TaSi₃Ge₄ (space group Pm, No. 6) | DFT-r2SCAN | mean bond length between the Ta site and its 4 nearest neighbours 2.527 angstrom